Simulation summary

The (101) surface of MgZr5Zn4 (space group P4/mmm) (13.0 Å film) was studied in r2SCAN+SOC, where its mean density of states in a window of roughly ±0.2 eV centred on EF equals 0.759 states/eV per atom.
Within HSE06 hybrid DFT, Ca6NiAs2 (space group P-62m, no. 189) is found to have a mean density of states in a window of roughly ±0.2 eV centred on EF of 0.458 states/eV per atom.
Ti3Fe5RuSi3 (space group Imm2, no. 44) was studied in DFT (PBEsol), where its Hill shear modulus equals 151.3 GPa, its Hill-averaged Young's modulus equals 378.3 GPa, its νH equals 0.250, its polycrystalline P-wave velocity equals 7.874 km s⁻¹, its polycrystalline transverse sound velocity equals 4.548 km s⁻¹ and its θD from the mean sound velocity equals 665.9 K.
A (0001) film of CoNi2 (about 12 Å thick ({111} on the underlying cubic axes)) was studied in PBEsol+DMFT, where its maximum PM-phase persistent d-shell moment equals 1.020 μB, its largest unscreened (instantaneous) d-shell local moment equals 1.668 μB and its quasiparticle mass enhancement factor m*/mb equals 2.573.